| Compound | Symmetry | System | observed | Functional | Remark | Magnetization M [Bohr magnetons per atom] |
|---|---|---|---|---|---|---|
| GdO2SSb | Cm, no. 8 | - | - | SOGGA11 | - | 1.4 |
| Mn2O6TiZn | R3, no. 146 | - | - | revPBE0 | - | 0.2 |
| IOV | P2/c, no. 13 | - | - | DFT-HSE06 | - | 0.0 |
| GaNi2O6Sb | R3, no. 146 | - | - | PBEsol+SOC | - | 0.0 |
| Al4Fe2IrRh | P4/mmm, no. 123 | in the Ti4Fe2IrRh lattice | - | DFT-PBEsol | - | 0.0 |
| CrN (chromium nitride) | I4/mmm, no. 139 | ε_[100] = -3%, uniaxial | - | PBEsol+SOC | - | 0.0 |
| PuSi3 | P4/mmm, no. 123 | - | - | r2SCAN-L | - | 0.0 |
| Ba3MnO6Sb2 | P-3m1, no. 164 | under 6 GPa | - | DFT (LDA) | - | 0.4 |
| CoCuMg2O6 | R3, no. 146 | - | - | DFT-HSE06 | - | 0.4 |
| As2MnO6 | P-31m, no. 162 | parallel magnetic moments | - | LDA (VWN)+U | - | 0.6 |
| Mn7Ru | Im-3m, no. 229 | - | - | DFT-r2SCAN | - | 3.4 |
| CGaHfMn | P-6m2, no. 187 | ferromagnetic configuration | - | DFT-PBEsol | - | 0.3 |
| CoMn4Ni4Pt | P4/m, no. 83 | - | - | DFT-PBEsol | not the ground state | 1.6 |
| Ba6Ni5O15 | R32 | - | - | DFT-r2SCAN | - | 0.1 |
| Co7Al2 | P-3m1 | spins ferromagnetic | - | DFT (LDA) | - | 1.0 |
| CuZnP2O7 | C2/c | - | - | DFT-PBEsol | - | 0.1 |
| Co2Fe3 | P-3m1, no. 164 | - | - | PBEsol+SOC | - | 2.3 |
| InMnVF6 | P312 | - | - | optB86b-vdW | - | 0.8 |
| Li2MnCl4 | I-4 | spins 120° spiral | - | DFT-PBEsol | - | 0.0 |
| Cl6KNaPu | Cm, no. 8 | - | - | MGGAC | - | 0.4 |
| Ce2H2STe | P-3m1, no. 164 | - | - | MS1 | - | 0.3 |
| MnBr2 (manganese(II) bromide) | C2/m, no. 12 | - | - | r2SCAN+rVV10 | - | 0.0 |
| α-ferric oxide | R-3c, no. 167 | under 5 GPa | Fe2O3 (α (hematite), R-3c) at ambient pressure: saturation moment per atom 0.002 μB (in a saturating field, along perpendicular to [111], weak ferromagnetic moment of canted antiferromagnet) | r2SCAN+rVV10 | doubtful: the run may have ended in a false, metastable or unconverged electronic or spin state | 1.2 |
| Al5Cu4Mn | P4/mmm, no. 123 | in the MnCu4Zn5 lattice | - | DFT-PBEsol | - | 0.2 |
| TaW6Co | P4/mmm | on the lattice of TaW6Mo | - | DFT-r2SCAN | - | 0.3 |
| AlB2-type chromium diboride | - | +1% equibiaxial strain in (0001) | - | HSEsol | - | 0.7 |
| Au5Mn | Pmmn, no. 59 | (100)-plane biaxial strain: +2.4%, cell clamped out of plane | - | DFT-PBEsol | - | 0.7 |
| Au5Ti3 | P4/mmm, no. 123 | [001], [100] shear strain component = +0.75% | - | DFT-r2SCAN | - | 0.3 |
| ScBi3Fe2O9 | C2/m | - | - | DFT-PBEsol | - | 0.4 |
| FeO6RuTi2 | Cm, no. 8 | - | - | DFT-PBEsol | - | 0.4 |
| BaYMn4P4 | P4/mmm | at 4.5 GPa | - | DFT-r2SCAN | - | 0.8 |
| NiV | Pm-3m, no. 221 | - | - | r2SCAN+rVV10 | - | 1.2 |